First-principles data

Within r²SCAN+rVV10, the reaction Si-O + CH3OH → Si-OCH3 + H-O of one molecule with one Si-O bond in organosilica glass (SiCOH) with Si:CH3 = 3:1 (model composition Si30C10O55H30) (at one 1.62 Å bond picked as typical, with the attacked Si bonded to 4 O, and the leaving O to 2 Si at an angle of 136° to the bond, at the transition state) (remark: the glass is a bond-switching model; the highest of 2 saddles) is found to have an atoms-in-molecules (AIM) charge on the Si undergoing attack of 3.26 e, a Bader effective charge of the departing O atom of -1.54 e, a Bader charge on the O atom of the molecule of -1.34 e and a net Bader charge on the transferring H of 0.65 e.
Within HSE06 ΔSCF on r²SCAN+rVV10 geometries, an N atom (bonded to 2 H and N) of intact adsorbed N2H4 on adsorbate-free (100) surface of Si0.5Ge0.5 with p(2×2)-ordered tilted dimers (coverage 0.82 per nm²) (remark: not checked against measurements; one random arrangement of the alloy; less sure, as electrons probably drifted into a level that the hole pulls down) is found to have a BE(N 1s) − BE(N 1s, N bonded to 2 H and N in N2H4 gas) of -0.50 eV.
solid La(C12H24N3)3 (C12H24N3 has SMILES CC(C)N=C([N-]C(C)C)N1CCCCC1) (molecular crystal, space group P-1, 2 formula units per primitive cell, hypothetical packing copied from the Ce analogue) was studied in PBE0-D4//rev-vdW-DF2 (remark: the same calculation in rev-vdW-DF2 missed its lab check on differences between like compounds), where its electronic energy change on sublimation (no vibrational terms) equals 151.9 kJ mol⁻¹, its Δ_subH at 298 K (approximated by static Δ_subE − 2RT) equals 147.0 kJ mol⁻¹ and its dispersion component (D4) of the static energy of sublimation equals 188.6 kJ mol⁻¹.
Within r²SCAN+rVV10//rev-vdW-DF2, the reaction Al(N(CH3)2)(hfac)* → Al(N(CH3)2)* + hfac* on Al/Cu-terminated θ-CuAl2(101) (hfac: hexafluoroacetylacetonate) (remark: the same calculation in rev-vdW-DF2 missed its lab check; the surface itself rearranges; a much lower path may exist; DFT didn't follow the whole path) is found to have an intrinsic activation energy of the surface step, from the adsorbed reactant of 1.85 eV.
interstitial oxygen near the interface between amorphous Al2O3 and the underlying amorphous InGa3Zn2O8 (0.2 Å into the amorphous Al2O3 from interface 1, bonded to 1 Ga + 1 O at charge +1, bonded to 2 Ga + 1 Zn at charge -2) was studied in HISS (remark: one site in one model; the same calculation in HSE06 missed its lab check), where its E_t − E_v (+1/0), a-InGa3Zn2O8 equals 2.29 eV.
Within DD-r²SCAN, substitutional Pd (Pd_C) in carbon (C) (Fd-3m, no. 227) (net spin 3 μB at charge -1 and 2 μB at charge -2) (remark: such values missed their lab check) is found to have a vertical luminescence energy for conduction-band electron capture, initial defect charge -1 of 0.08 eV, a vertical absorption energy for exciting an electron from the defect at charge -2 to the conduction band of 0.42 eV, an E_em for hole capture at q = -2 (vertical, if radiative) of 5.16 eV and a vertical excitation energy from the VBM to the defect level, initial charge state -1 of 5.51 eV.
Within LAK ΔSCF on r²SCAN geometries, an O atom (neighbours Ga at 1.78 Å (which has 4 O), Zn at 1.95 Å (5 O), Zn at 1.97 Å (4 O); 3.54 Å from the defect) at an O vacancy (charge 0; the missing O was bonded to 3 Ga and 1 Zn; nearest metals Ga at 1.6 Å, Ga at 1.8 Å, Ga at 2.1 Å, Zn at 2.7 Å and Ga at 3.5 Å) in amorphous Ga-Zn mixed oxide with a molar Ga-to-Zn ratio of 5:1 (remark: not checked against measurements; a learned potential made the glass) is found to have an O 1s XPS binding energy shift vs. the mean over O atoms in the defect-free film of -0.88 eV.
Within harmonic transition-state theory on r²SCAN+rVV10//rev-vdW-DF2, MoF6* + SiCl3* → MoF5* + SiCl3F* on the Mo/Si-terminated tetragonal MoSi2(110) surface (remark: the same calculation in rev-vdW-DF2 missed its lab check on barriers; DFT didn't follow the whole path) is found to have a log10 of the forward rate coefficient in s⁻¹ per surface site at 200 °C, for unit coverages of the reactants of 6.1, a log10 of the forward rate coefficient in s⁻¹ per surface site at 300 °C, for unit coverages of the reactants of 7.3, a log10 of the forward rate coefficient in s⁻¹ per surface site at 400 °C, for unit coverages of the reactants of 8.1 and a log10 of the reverse reaction rate per site in s⁻¹ at unit coverages and 300 °C of -9.0.
The reaction Sn* + 4 F* + CF3COOH(g) → Sn vacancy + SnF3(CF3COO)(g) + HF(g) at a top Sn atom (originally bonded to 5 O and 1 F) on fluorinated rutile SnO2(110), with 9.3 F per nm² (1.29 nm² cell) was studied in ωB97M-V//r²SCAN+rVV10 (remark: r2SCAN+rVV10 missed its lab check on which materials etch; sensitive to the slab's thickness), where its overall reaction energy, normalised to the number of atoms removed equals 5.97 eV.
Within r²SCAN on r²SCAN+rVV10 geometries, a C atom (in C8H23OSb2Si2; bonded to 3 H and Si; one of 6 alike) of the adsorbed product of the step O-Sb(OEt)2* + Sb(SiMe3)3 → O-Sb(OEt)(Sb(SiMe3)2)* + SiMe3(OEt) (earlier: Sb(OEt)3 binds at O-H and loses OEt as EtOH) on (101)-oriented α-cristobalite SiO2 with a single-silanol surface concentration of 4.9 × 10¹⁴ cm⁻² (coverage 0.61 per nm²) (remark: the product may have lower forms) is found to have a ground-state Bader charge of C of -0.73 e and a range of initial-state C 1s core-level shifts among like atoms (max − min) of 0.35 eV.
Within harmonic transition-state theory on rev-vdW-DF2, the reaction Ir(MeCp)(cod)* → Ir(cyclo[C(CH2)CHCHCHCH])(cod)* + H* on Ir(211) precovered with 1.1 (MeCp) per nm² (1.82 nm² cell, cod: 1,5-cyclooctadiene) (remark: this method missed its lab check on clean surfaces' barriers; may be too fast, as any rise to the separated fragments isn't counted) is found to have a log10 of the probability of reaction per impinging gas molecule at 300 °C, provided the layer does not block it of 0.0.
magnesium aluminium oxide (MgAl2O4) (Fd-3m, no. 227) (spinel structure, in tension along [111], other stresses relaxed) was studied in HSE06 on r²SCAN geometries (remark: the same calculation in r2SCAN missed its lab check), where its ideal strength in tension, estimated at the strain where the r2SCAN stress peaks equals 45.3 GPa.
Within r²SCAN with HSE06 band edges, interstitial Ag in MgZn7Se8 (F-43m) (an ordered alloy, with the pure elements as reservoirs) (remark: a lower state may be missing; not checked against measurements) is found to have a ΔH_f (E_F = E_VBM + E_g/2) of 1.48 eV and a most stable charge state with the Fermi level at midgap of 1 e.
The reaction C2H5* → H* + C2H4(g) (β-hydride elimination; the group's β H atom goes to a surface P atom that is bonded to its site) at two bonded surface atoms (Ga-C2H5 and bare P) on GaP (110) surface, otherwise clean (1.25 nm² cell) was studied in r²SCAN+rVV10 (remark: not checked against measurements), where its energy barrier equals 1.12 eV, its activation energy of the reverse reaction starting from the adsorbed products equals 0.50 eV and its overall barrier height, largest energy difference between any state and a later, higher one, counting desorption equals 1.20 eV.
Within LDA, polar orthorhombic Hf0.5Zr0.5O2 (space group Pca2_1) with 6.25% of the cations replaced by Sr and 12.5% by Ta (stress-free, one quasi-random Hf13Zr13Ta4Sr2O64 cell, uniform polarization reversal with oxygen crossing the cation planes, through Pbcm) (remark: not checked against measurements) is found to have a polarization switching barrier of 139.7 meV per formula unit, a reaction energy of polarization switching, E_final − E_initial, without dopant rearrangement of -1.2 meV per formula unit and a c-axis spontaneous polarization, half the polarization change on switching of 72.1 μC/cm².
Within r²SCAN molecular dynamics, the recoil ejection of F from the surface of clean Al(110) surface after addition of 4.4 F/nm² (kick along the outward normal to the F atom, which has 1 F-Al bond to the surface and is outermost, 0.90 nm² cell at 0 K) (remark: this method missed its lab check on differences between elements' cohesive energies) is found to have a threshold energy for recoil ejection of 8.34 eV and a minimum recoil energy for ejection over the removal energy at frozen geometry of 1.18.
A Si dangling bond (backed by three Si, a centre of the Pb family) near the interface of SiO2 on Si0.75Ge0.25(110) with the in-plane lattice parameter of the Si0.75Ge0.25 fixed to that of Si (0.7 Å into the Si0.75Ge0.25 from interface 2, total charge 0, reaction: Si• + HF → Si-F + H) was studied in RPBE + transition-state theory with a kT/h prefactor (remark: one path at one site in one model; the released atom ends up bonded, not free; not checked against measurements), where its log10 of the ZPE-corrected forward rate constant in s⁻¹ at 125 °C equals 5.6, its log10 of the ZPE-corrected forward rate constant in s⁻¹ at 400 °C equals 8.8, its decadic logarithm of the ZPVE-corrected rate constant of the reverse reaction in s⁻¹ at 125 °C equals -0.4 and its decadic logarithm of the ZPVE-corrected rate constant of the reverse reaction in s⁻¹ at 400 °C equals 5.3.
Ni on Ga's site at the As core of the 90° Shockley partial in GaAs (F-43m) (Burgers vector 1/6⟨112⟩, line along ⟨110⟩, glide plane (111), core structure: glide set, with the double-period reconstruction, one defect per 16.0 Å of line) was studied in r²SCAN (remark: not checked against measurements), where its charge transition level ε(0/-1) in the bulk, relative to the VBM equals 0.29 eV.
Within optB88-vdW//rev-vdW-DF2, SiHI2(a) → SiI2(a) + H(a) on the Si-terminated (110) face of Mo5Si3 (remark: the same calculation in rev-vdW-DF2 missed its lab check) is found to have an intrinsic activation energy of the surface step, from the adsorbed reactant of 0.65 eV.
MgZnO2 (Pmc21) with Ce replacing 12.5% of the Zn atoms, i.e. 2.6×10²¹ Ce atoms per cm³ (ordered alloy, periodic array of neutral dopants, at the undoped r2SCAN lattice, no spin-orbit coupling) was studied in r²SCAN (remark: not checked against measurements; dopant states pin the Fermi level, so the carrier count is an estimate), where its mean energy of the minority-spin Ce f level in the conduction band (above the valence band edge) equals 5.99 eV, its bottom of the minority-spin Ce f level in the conduction band (above the valence band edge) equals 4.87 eV, its top of the minority-spin Ce f level in the conduction band (above the valence band edge) equals 8.62 eV, its filling of the minority-spin Ce f level in the conduction band equals 0.0 % and its share on Ce of the minority-spin Ce f level in the conduction band equals 77 %.
An O atom (neighbours Zn at 1.94 Å (which has 3 O), Zn at 1.95 Å (4 O), Zn at 1.98 Å (4 O), Zn at 2.02 Å (4 O); 2.9 Å from the defect) at an O vacancy holding one H (charge 0; as H on metal; the missing O was bonded to 1 Ga and 2 Zn; nearest metals Ga at 1.6 Å, Zn at 1.9 Å, Zn at 1.9 Å, Zn at 2.9 Å and Ga at 3.2 Å) in amorphous Ga-Zn mixed oxide with a molar Ga-to-Zn ratio of 1:5 was studied in HSE06 on r²SCAN geometries (remark: not checked against measurements; a learned potential made the glass; it may ionize in a larger cell; this form is never the stable one in HSE06), where its isotropic ¹⁷O hyperfine constant a_iso equals -55.7 MHz, its principal ¹⁷O hyperfine coupling constant of smallest magnitude equals -44.8 MHz, its intermediate-magnitude principal value of the ¹⁷O hyperfine tensor equals -45.0 MHz and its ¹⁷O hyperfine principal value (largest in magnitude) equals -77.3 MHz.
Within r²SCAN, an In atom (with a share of the trapped electrons; neighbours O at 2.12, 2.12, 2.22 and 2.51 Å; nearest metal In at 2.89 Å; 4.39 Å from the defect) at interstitial H (charge -1; as a hydroxyl; nearest metals Zn at 2.6 Å, In at 2.7 Å, In at 3.0 Å, In at 3.1 Å and In at 3.1 Å) in amorphous multicomponent oxide with In, Ga and Zn cations in a mole ratio of 2:1:1 (remark: not checked against measurements; a learned potential made the glass; metals trap two of the electrons, and in HSE06 such forms are almost never as stable as charge +1; includes a lasting rearrangement of the glass; without the cell's charged background, about 0.2 eV higher per unit of positive charge; with the core hole its sign may differ) is found to have an In 1s binding energy shift in the initial-state approximation, relative to the In mean in the pristine film of 0.12 eV and an initial-state chemical shift of the In 1s XPS binding energy from the same atom's defect-free value of -0.12 eV.
Ir migration by the vacancy mechanism in RuAl (Pm-3m) (on Ru's site, paired with a vacancy of Ru, rich limits set by the pure elements or spontaneous vacancies, ignoring other compounds) was studied in optB86b-vdW on r²SCAN geometries (remark: the same calculation in r2SCAN missed its lab check; diffusion in real samples may be far faster), where its activation energy of diffusion with equilibrium vacancies, Ru-rich equals 4.17 eV and its activation energy of diffusion with equilibrium vacancies, Al-rich equals 2.91 eV.
A Pd-for-Al substitution (Pd_Al) in aluminium antimonide (AlSb) was studied in r²SCAN+rVV10 with HSE06 band edges (remark: a further charge may be stable), where its highest thermodynamically stable charge state equals 0.00 e.
Within HSE06, a Ge-for-Y substitution (Ge_Y) in cubic yttrium sesquioxide (charge 0, spin 1/2, on the Y site with 6 O at a mean 2.28 Å, about C3 symmetry, nucleus: Y with 6 O at 2.26 to 2.31 Å, 5.17 Å from the atom with the most spin, mean of 3 alike) (remark: this charge is never the stable one; the isotropic part lacks core polarization) is found to have a smallest-magnitude principal value of the ⁸⁹Y hyperfine tensor of -0.47 MHz, a ⁸⁹Y hyperfine A-tensor eigenvalue of second-largest magnitude of -0.51 MHz and a largest-magnitude principal component of A(⁸⁹Y) of -0.57 MHz.
Within r²SCAN+rVV10, acetylacetone (enol) adsorbed on hydroxylated α-Al2O3(0001), with 5.1 terminal OH and 5.1 bridging OH per nm² (coverage 0.73 per nm², intact) (remark: a bond of the surface opens) is found to have an adsorbate net charge from Bader analysis of -0.06 e and a vacuum-level change caused by the adsorbate of -1.50 eV.
Within r²SCAN+rVV10, a free-standing (001) film of 2 cation layers cut from polar orthorhombic (Pca21) ZrO2 (polar axis c, with 2 H2O taken up on each face per 27 Å² cell) (remark: not checked against measurements; it may have no barrier to the lower form; only metastable) is found to have an average bond length in cation layer 1 from the positive polar surface of 2.145 Å and an average bond length in cation layer 2 from the positive polar surface of 2.211 Å.
Within r²SCAN, •Si≡(Ge,O,Si) dangling bond near the interface of the HfO2/SiO2/Si0.75Ge0.25(001) stack with the Si0.75Ge0.25 strained to Si (0.6 Å into the Si0.75Ge0.25 from interface 1, the upper (001) face of Si0.75Ge0.25 against SiO2, total charge 0, reaction: Si-F → bare Si + F in a nearby bond) (remark: one path at one site in one model; the bonds that change differ from those named; not checked against measurements) is found to have a reaction energy ΔE_r (E_FS − E_IS) of 2.29 eV.
Within r²SCAN+rVV10, a surface O atom (bonded to 2 Ga, and to C of the adsorbate; 0.9 Å above the adsorbate-free surface's top heavy atom) beside intact adsorbed HCOOH on clean β-Ga2O3(010) slab (coverage 0.73 per nm²) (remark: the surface is metastable, as it has a lower form; at best metastable, as a reacted form is lower; a bond of the surface opens) is found to have a distance from O to its nearest bonded Ga neighbour of 1.92 Å, a largest bonded O–Ga distance of 1.99 Å and an O–C bond length to the adsorbate of 1.46 Å.
an isolated TiO2(101) slab of 6 cation layers cleaved from bulk anatase (I41/amd) (2×1 cell, bare, doped with 1 Al for Ti and 1 F for O per 39 Å² cell, dopants in the middle layers) was studied in one-shot HSE06 on r²SCAN+rVV10 orbitals and geometries (remark: not checked against measurements), where its solution energy (taking up corundum and HF and giving off rutile TiO2 and H2O) equals -0.230 eV per Al.
A vanadium-for-B substitution in boron nitride (BN) (F-43m, no. 216) (charge +2, atom: B with 4 N at 1.53 to 1.59 Å, 2.6 Å from the defect) was studied in PBEsol ΔSCF on r²SCAN geometries (remark: such values missed their lab check, which had only other elements), where its B 1s binding energy shift with respect to the pristine bulk equals 1.50 eV.
Within r²SCAN ΔSCF on HSE06 geometries, an O atom (bonded to 4 Hf at 2.21 to 2.32 Å; 2.9 Å from the defect's centre; 3.2 Å into the amorphous HfO2 from the interface) at an O vacancy (charge +2; 0.4 Å into the amorphous HfO2 from the interface) in a stack of amorphous HfO2/amorphous In3GaZn2O8 heterostructure (remark: atoms' shifts narrowly missed their lab check; one small model of the interface; includes a wider rearrangement of the stack; atoms move off their sites) is found to have an O 1s chemical shift from the average binding energy in the bulk-like region of the amorphous HfO2 in the absence of the defect of 0.25 eV.